Calculated properties

| compound | case | functional | remark | initial-state O 1s binding-energy shift (relative to its element's mean in the defect-free film) [eV] | initial-state O 1s binding-energy shift (relative to the same atom without the defect) [eV] |
|---|---|---|---|---|---|
| low-density a-InGaZnO₄ model with ρ = 5.53 g·cm⁻³ | O atom (bonded to 1 In and 2 Ga; 3.84 Å from the defect) at interstitial H (charge +1; as a hydroxyl; nearest metals Zn at 2.5 Å, Ga at 2.7 Å, In at 2.8 Å, Zn at 2.9 Å and Zn at 3.0 Å) | r²SCAN | not checked against measurements; a learned potential made the glass; without the cell's charged background, about 0.2 eV higher per unit of positive charge; with the core hole its sign may differ | 0.33 | 0.02 |